DFT results

At the r2SCAN on r2SCAN+rVV10 geometries level, a surface Ru atom (bonded to 9 Ru, and to Ta of the adsorbate; 0.1 Å below the adsorbate-free surface's top heavy atom) beside intact adsorbed TaCl5 on clean Ru(0001) surface (surface concentration Γ = 0.99 nm⁻²) shows a Bader charge of Ru (ground state) of -0.16 e and a Bader charge of Ru (with the core hole, counting its charge) of -0.43 e.